SevenNet-l3i5 (machine-learned potential) run on CoPtNi (100) in #44, 6.6 Å thick finished: surface energy = 2.5 J/m²
SCAN run on α-GeTe, substitutional Ga impurity at the Ge site, 1 out of 16 finished: calculated widest gap near the Fermi level = 0.339 eV, calculated gap between filled and empty levels = 0.000 eV [experiment: undoped GeTe (R3m): optical gap = 0.5 eV]
DFT-PBE run on ordered Ta0.5Nb0.5C in #164, substitutional Bi impurity at the Nb site, 1 out of 8 finished: density of states within about 0.4 eV of the Fermi level = 0.346 states/eV per atom
DFT-PBE run on NaAlSSe (11-20) in #160, 12.6 Å thick (remark: doubtful: it includes the strain energy of another functional's geometry) finished: surface energy = 0.3 J/m²
DFT-HSE06 run on half-Heusler YPtSb (110), 9.2 Å thick finished: electron affinity = 3.5 eV
r2SCAN+D3(BJ) run on AsF5 in #87 finished: mean electronic relative permittivity = 2.014, long-wavelength refractive index (mean over directions) = 1.419, birefringence (extraordinary less ordinary index) = 0.077
DFT (LDA) run on wurtzite AlP in P63mc, (11-20) surface, 7.7 Å film finished: ionization potential = 5.8 eV
HSE06@PBE run on Na2LiN3O6 in #8, neutral Na-site vacancy, supercell of 24 atoms finished: calculated widest gap near the Fermi level = 2.227 eV, calculated gap between filled and empty levels = 1.343 eV, net spin moment of the cell = 1 μB, largest spin moment on one atom = 0.155 μB
DFT (LDA) run on SmPd2Ga2 (100) in #139, 4.1 Å thick finished: surface energy = 1.4 J/m²
DFT-PBEsol run on SnSi2Ge3 in #156 finished: density of states within about 0.4 eV of the Fermi level = 0.095 states/eV per atom
DFT-r2SCAN run on PdNiGeSi in Pmm2, (110) surface, 4.7 Å film finished: work function = 4.7 eV
optB88-vdW run on C54 TiGe2 (100) in #70, 6.3 Å thick finished: work function = 4.2 eV
DFT-PBE run on Li2HfWO6 in #146, substitutional Sc impurity at the Hf site, 1 out of 4 finished: lattice constant a = 5.205 Å, lattice constant c = 13.99 Å, mean distance from the doped site to its 6 nearest neighbours = 2.116 Å, change in volume per atom = 0.302 %
RPBE run on fcc Co, neutral N in an interstitial position, 27-atom supercell, referenced to the pure elements (remark: doubtful: it includes the strain energy of another functional's geometry) finished: formation energy = 1.1 eV
PBE+D3(BJ) run on HgZn7Se4S4 in #6 (remark: doubtful: it includes the strain energy of another functional's geometry) finished: energy of mixing from HgZn7S8 and HgZn7Se8 in the Pm structure = 4.073 meV/atom
DFT-PBE run on ordered Ge0.2Si0.8 in #8, substitutional P impurity at the Si site (site 1 of 8), 1 out of 24 finished: calculated widest gap near the Fermi level = 0.478 eV, calculated gap between filled and empty levels = 0.000 eV [experiment: Ge0.2Si0.8 (alloy, amorphous): optical gap = 1.62 eV (film, hydrogenated (a-Si1-xGex:H), glow discharge)]